Computed values

Calculations on a free-standing slab model of the (101) surface of polar orthorhombic Pmn2_1 HfO2 containing 6 cation layers (indices based on a 3.4 × 5.1 × 3.8 Å cell, 2 H2O uptake on each face per 26 Å² cell, faces named relative to the as-cut polar direction) with r²SCAN+rVV10 (remark: not checked against measurements; the film left that phase as it relaxed, and what it became depends on the search) yield an average bond length d_avg of O coordinated to 4 metal atoms at the surface with negative polarization charge of 2.17 Å, an average partial charge (Bader) of O with cation coordination number 4 at the negative polar surface of -1.34 e, a d_avg(OH–cation) for 1-coordinate OH at the negative polar surface of 2.04 Å, a mean Bader charge on OH bonded to 1 cation at the negative polar face of -0.65 e, a mean bond length ⟨d⟩ between OH and its 2 cation neighbours on the face with negative bound charge of 2.10 Å and a mean Bader charge on OH bonded to 2 cations at the negative polar face of -0.67 e.